Computed values

Compound, Symmetry, Case, Method, Remark, Result, expt.
an adatom of S on free-standing monolayer GaS, -, -, r2SCAN+rVV10 with spin–orbit coupling, the same atoms are lower as another defect; such values missed their lab check, (-1/-2) level relative to the valence band maximum 3.40 eV; (-1/-2) level's depth below the conduction band minimum -0.59 eV; vacuum-referenced (-1/-2) charge transition level -3.10 eV, -
an adatom of S on free-standing monolayer GeS (puckered), -, -, dielectric-dependent range-separated hybrid r2SCAN, the defect holds the carrier little better than the perfect sheet does; an unsure charge correction; a charge is only barely stable; such values missed their lab check, (+2/+1) level relative to the valence band maximum 0.11 eV; (+2/+1) level's depth below the conduction band minimum 3.35 eV; vacuum-referenced (+2/+1) charge transition level -6.03 eV, -
3C-CSi, -, "Al_Si defect, ground-state configuration in each charge state", HSE06, not checked against measurements, "(0/-1) level relative to the valence band maximum 0.21 eV; rate of change with pressure of ET − EV for the (0/-1) level 1 meV/GPa; shift per unit pressure of the (0/-1) trap depth measured from the conduction band edge, EC − ET -3 meV/GPa", "CSi (3C, F-43m): defect level above the valence band = 269 meV (for Al, acceptor)"
triclinic HfZrO4 (hafnium zirconium oxide), No. 2, "N_i defect, ordered alloy", r2SCAN with HSE06 band edges, a lower state may be missing; the host's gap may be too narrow, (+3/+2) level relative to the valence band maximum 0.93 eV; (+3/+2) level's depth below the conduction band minimum 4.45 eV; (+2/+1) level relative to the valence band maximum 1.83 eV; (+2/+1) level's depth below the conduction band minimum 3.55 eV; (+1/-1) level relative to the valence band maximum 2.42 eV; (+1/-1) level's depth below the conduction band minimum 2.96 eV, -
ZrO2, P42/nmc, interstitial Mn, r2SCAN with HSE06 band edges, a lower state may be missing; less sure for a partly filled d or f shell; the host's gap may be too narrow, (+3/+2) level relative to the valence band maximum 3.26 eV; (+3/+2) level's depth below the conduction band minimum 2.45 eV; (+2/+1) level relative to the valence band maximum 3.89 eV; (+2/+1) level's depth below the conduction band minimum 1.82 eV; (+1/0) level relative to the valence band maximum 4.22 eV; (+1/0) level's depth below the conduction band minimum 1.49 eV, -
h-BN, No. 194, Al_i defect, HSE06, a lower state may be missing; the host's gap may be too narrow; this method missed its lab check, (+3/+1) level relative to the valence band maximum 1.65 eV; (+3/+1) level's depth below the conduction band minimum 3.86 eV; (+1/0) level relative to the valence band maximum 4.15 eV; (+1/0) level's depth below the conduction band minimum 1.37 eV; (0/-1) level relative to the valence band maximum 4.48 eV; (0/-1) level's depth below the conduction band minimum 1.03 eV, -
zinc-blende GeSi, F-43m, Ni on Si's site, DD-RSH-CAM, less sure for a partly filled d or f shell; a charge may not be stable; this method missed its lab check, (-1/-2) level relative to the valence band maximum 0.84 eV; (-1/-2) level's depth below the conduction band minimum 0.17 eV, -
tetragonal HfO2, -, Ca_Hf defect, DD-RSH-CAM, -, (0/-2) level relative to the valence band maximum 2.05 eV; (0/-2) level's depth below the conduction band minimum 5.27 eV, -
β-N4Si3, -, "Tc_Si defect, ground-state configuration in each charge state", DD-r2SCAN, not checked against measurements, "(+1/0) level relative to the valence band maximum 2.25 eV; rate of change with pressure of ET − EV for the (+1/0) level 6 meV/GPa; shift per unit pressure of the (+1/0) trap depth measured from the conduction band edge, EC − ET 8 meV/GPa", -
GaN (gallium nitride), -, As_N defect, r2SCAN with HSE06 band edges, not converged with the cell's size; a charge may not be stable; the host's gap may be too narrow, (+2/+1) level relative to the valence band maximum 0.09 eV; (+2/+1) level's depth below the conduction band minimum 3.13 eV, -
hexagonal CdSe, -, Sb_Cd defect, HSE06, "spin-orbit coupling matters here, and is left out; a charge may not be stable", (+2/+1) level relative to the valence band maximum 0.25 eV; (+2/+1) level's depth below the conduction band minimum 1.33 eV, -
vacancy of Se beside a vacancy of Se across the layer in free-standing monolayer SnSe (puckered), -, -, dielectric-dependent range-separated hybrid r2SCAN, an unsure charge correction; such values missed their lab check, (+2/0) level relative to the valence band maximum 0.65 eV; (+2/0) level's depth below the conduction band minimum 1.54 eV; vacuum-referenced (+2/0) charge transition level -4.43 eV, -
adsorbed Ni adatom on a free-standing pentagonal PdSe2 sheet one layer thick, -, -, rev-vdW-DF2, its spin or shape changed in this method; such values missed their lab check, (0/-1) level relative to the valence band maximum 0.98 eV; (0/-1) level's depth below the conduction band minimum 0.41 eV; vacuum-referenced (0/-1) charge transition level -4.62 eV, -
N_O defect in a-In-Ga-Zn-O with a cation ratio of In:Ga:Zn = 4:1:1, -, mean over 4 sites with 3 In around the replaced O, HSE06, "a learned potential made the glass; not checked against measurements, and a related check on crystals missed", (+1/-1) level relative to the valence band maximum 1.85 eV, -
ZrSiO4, I41/amd, "vacancy of O next to interstitial H, in its lowest form at each charge", r2SCAN, one charge would lose its carrier to a band; not checked against measurements, "(-2/-3) level relative to the valence band maximum 5.33 eV; rate of change with pressure of ET − EV for the (-2/-3) level 22 meV/GPa; shift per unit pressure of the (-2/-3) trap depth measured from the conduction band edge, EC − ET 6 meV/GPa", -
AlN (aluminum nitride), -, Pd_Al defect, G0W0@r2SCAN + r2SCAN relaxation energies, less sure for a partly filled d or f shell; an unsure finite-size correction; the host's gap may be too narrow; not converged with the cell's size; not checked against measurements, (-2/-3) level relative to the valence band maximum 4.83 eV, -
monoclinic InGaZnO4 (indium gallium zinc oxide), No. 10, "Hg_Ga defect, cation-ordered structure, lowest-energy configuration for each charge state", DD-r2SCAN, not checked against measurements, "(0/-1) level relative to the valence band maximum 1.68 eV; rate of change with pressure of ET − EV for the (0/-1) level 8 meV/GPa; shift per unit pressure of the (0/-1) trap depth measured from the conduction band edge, EC − ET 15 meV/GPa", -
Sn adatom on free-standing monolayer SnS (puckered), -, -, rev-vdW-DF2, such values missed their lab check, (0/-1) level relative to the valence band maximum 1.38 eV; (0/-1) level's depth below the conduction band minimum 0.13 eV; vacuum-referenced (0/-1) charge transition level -3.41 eV, -
c-BP, -, Cr_i defect, DD-RSH-CAM, a lower state may be missing; less sure for a partly filled d or f shell; this method missed its lab check, (+1/0) level relative to the valence band maximum 1.40 eV; (+1/0) level's depth below the conduction band minimum 0.55 eV, -
single interstitial Mg atom in a-MgAl2O4, -, mean of per-cell minimum-energy sites, DD-PBE0 on r2SCAN geometries, "not checked against measurements; a learned potential made the glass; a charge between them is left out, as it didn't stay on the guest", (+2/0) level relative to the valence band maximum 5.50 eV, -
Mo on Pt's site in free-standing monolayer 1T-PtSe2, -, -, HSE06, such values missed their lab check, (+1/0) level relative to the valence band maximum 0.38 eV; (+1/0) level's depth below the conduction band minimum 1.60 eV; vacuum-referenced (+1/0) charge transition level -5.76 eV; (0/-1) level relative to the valence band maximum 1.20 eV; (0/-1) level's depth below the conduction band minimum 0.78 eV; vacuum-referenced (0/-1) charge transition level -4.94 eV, -
Re on Ti's site in free-standing monolayer TiS3, -, -, rev-vdW-DF2, depends on the cell's size; such values missed their lab check, (0/-1) level relative to the valence band maximum 1.17 eV; (0/-1) level's depth below the conduction band minimum -0.88 eV; vacuum-referenced (0/-1) charge transition level -4.40 eV, -
fluorite CaF2, -, P_Ca defect, DD-RSH-CAM, the host's gap may be too wide, (+3/+1) level relative to the valence band maximum 7.61 eV; (+3/+1) level's depth below the conduction band minimum 5.73 eV; (+1/0) level relative to the valence band maximum 8.54 eV; (+1/0) level's depth below the conduction band minimum 4.80 eV; (0/-2) level relative to the valence band maximum 9.34 eV; (0/-2) level's depth below the conduction band minimum 4.01 eV, -
rhombohedral perovskite AlLaO3, -, C_Al defect, G0W0@r2SCAN + r2SCAN relaxation energies, r2SCAN misplaces the host's 4f levels; the host's gap may be too narrow; not converged with the cell's size; not checked against measurements, (+1/0) level relative to the valence band maximum 4.46 eV; (0/-1) level relative to the valence band maximum 4.51 eV, -
one Ru interstitial in organosilicate glass (SiCOH) with one CH3 per Si, -, mean of per-cell minimum-energy sites, r2SCAN, not checked against measurements; the glass is a bond-switching model, (+2/+1) level relative to the valence band maximum 0.82 eV; (+1/0) level relative to the valence band maximum 2.13 eV; (0/-1) level relative to the valence band maximum 4.62 eV, -
rutile GeO2, -, B_O defect, DD-RSH-CAM, an unsure finite-size correction; the host's gap may be too wide, (+5/+3) level relative to the valence band maximum 3.16 eV; (+5/+3) level's depth below the conduction band minimum 2.08 eV, -
hafnon (HfO4Si), -, Mo_i defect, HSE06, a lower state may be missing; less sure for a partly filled d or f shell; the host's gap may be too narrow; this method missed its lab check, (+5/+3) level relative to the valence band maximum 2.00 eV; (+5/+3) level's depth below the conduction band minimum 5.22 eV; (+3/+2) level relative to the valence band maximum 2.98 eV; (+3/+2) level's depth below the conduction band minimum 4.24 eV; (+2/+1) level relative to the valence band maximum 4.16 eV; (+2/+1) level's depth below the conduction band minimum 3.06 eV, -
adatom of O on free-standing monolayer ZrNCl (β), -, -, HSE06, the same atoms are lower as another defect; a charge is only barely stable; such values missed their lab check, (0/-2) level relative to the valence band maximum 2.81 eV; (0/-2) level's depth below the conduction band minimum 0.08 eV; vacuum-referenced (0/-2) charge transition level -4.62 eV, -
GaSb (gallium antimonide), -, Si_Sb defect, r2SCAN+rVV10 with HSE06 band edges + a hydrogenic model with r2SCAN's band mass, "an unsure finite-size correction; spin-orbit coupling matters here, and is left out; this method missed its lab check", (0/-1) level relative to the valence band maximum 0.02 eV; (0/-1) level's depth below the conduction band minimum 0.86 eV, "GaSb (zincblende, F-43m): defect level above the valence band = 0.01 eV (for Si, acceptor, approximate)"
alpha-Al2O3, R-3c, interstitial P, HSE06, a lower state may be missing; not converged with the cell's size; the host's gap may be too narrow; this method missed its lab check, (-1/-3) level relative to the valence band maximum 6.89 eV; (-1/-3) level's depth below the conduction band minimum 1.22 eV, -
Al_Mo point defect in suspended monolayer 2H-MoS2, -, -, r2SCAN+rVV10 with spin–orbit coupling, such values missed their lab check, (+1/0) level relative to the valence band maximum -0.16 eV; (+1/0) level's depth below the conduction band minimum 1.89 eV; vacuum-referenced (+1/0) charge transition level -6.28 eV; (0/-1) level relative to the valence band maximum 1.00 eV; (0/-1) level's depth below the conduction band minimum 0.73 eV; vacuum-referenced (0/-1) charge transition level -5.13 eV, -
interstitial Cu in OSG (SiCOH) (a quarter of bridging linkages CH2), -, mean of per-cell minimum-energy sites, HSE06 on r2SCAN geometries, not checked against measurements; the glass is a bond-switching model, (+1/-1) level relative to the valence band maximum 3.84 eV, -